1. SiO2/Si(001) stack, Si atom (bonded to 3 Si at 2.35 to 2.45 Å; 0.0 Å from the defect's centre; 0.5 Å into the Si from the interface) at a Si dangling bond (backed by three Si) (charge -1; 0.5 Å into the Si from the interface) in a stack: PBEsol ΔSCF on HSE06 geometries (remark: atoms' shifts narrowly missed their lab check; one small model of the interface; the frozen core made Si's shifts 12% too large in test molecules) change in the same atom's Si 2p binding energy on introducing the defect -1.26 eV, Si 2p core-level shift in the initial-state approximation, with respect to the same atom in the absence of the defect -1.02 eV, final-state (screening) contribution to the Si 2p binding energy shift relative to the same atom in the defect-free structure -0.24 eV
2. HfO2/SiO2 on strained Si0.75Ge0.25(001) lattice-matched in plane to Si, Si atom (bonded to 1 H at 1.50 Å, 2 Si at 2.34 to 2.35 Å and 1 Ge at 2.40 Å; bonded to the added H; 1.5 Å into the Si0.75Ge0.25 from the Si0.75Ge0.25/SiO2 interface at the channel's upper face) at a Si vacancy with added 3 H (charge -1; 3.2 Å into the Si0.75Ge0.25 from the Si0.75Ge0.25/SiO2 interface at the channel's upper face) in a stack: HSE06 ΔSCF (remark: atoms' shifts narrowly missed their lab check; one small model of the interface; the alloy is an ordered stand-in; the frozen core made Si's shifts 12% too large in test molecules) change in the same atom's Si 2p binding energy on introducing the defect -0.51 eV
3. pseudomorphic Si0.5Ge0.5 on Si(001), Si atom (bonded to 2 Si at 2.37 to 2.50 Å and 1 Ge at 2.41 Å; 1.9 Å from the defect's centre; 3.5 Å into the Si0.5Ge0.5 from the interface) at a Si vacancy (charge -1; spin moment 1 μB; 4.9 Å into the Si0.5Ge0.5 from the interface) in a stack: PBEsol ΔSCF on HSE06 geometries (remark: atoms' shifts narrowly missed their lab check; one small model of the interface; the mean of any spin-split line; includes a move of the unpaired electrons, which photoemission may not show; the frozen core made Si's shifts 12% too large in test molecules) Si 2p CLS vs. the mean BE in the defect-free Si0.5Ge0.5 interior -0.14 eV
4. SiO2/Si0.75Ge0.25(001) strained to Si, Si atom (bonded to 1 H at 1.66 Å, 3 Si at 2.32 to 2.33 Å and 1 Ge at 2.57 Å; bonded to the added H; 8.0 Å into the Si0.75Ge0.25 from the other interface) at interstitial H (charge -1; 8.9 Å into the Si0.75Ge0.25 from the interface) in a stack: HSE06 ΔSCF (remark: atoms' shifts narrowly missed their lab check; one small model of the interface; the alloy is an ordered stand-in; the frozen core made Si's shifts 12% too large in test molecules) change in the same atom's Si 2p binding energy on introducing the defect -0.44 eV
5. SiO2 film on (1-100)-oriented 4H-SiC, Si atom (bonded to 4 O at 1.61 to 1.66 Å; 3.1 Å from the defect's centre; 2.0 Å into the amorphous SiO2 from the interface) at a Si dangling bond (backed by three C) (charge -1; 0.2 Å into the 4H-SiC from the interface) in a stack: HSE06 ΔSCF (remark: atoms' shifts narrowly missed their lab check; one small model of the interface; the frozen core made Si's shifts 12% too large in test molecules) change in the same atom's Si 2p binding energy on introducing the defect -0.79 eV